r2SCAN+rVV10 with independent particles and HSE06's gap, where absorption reaches 1 per μm gives orthorhombic CuGaK2P2 (space group No. 62) (remark: 0.61 eV above the gap) an absorption onset (α = 1 μm⁻¹) of 1.36 eV.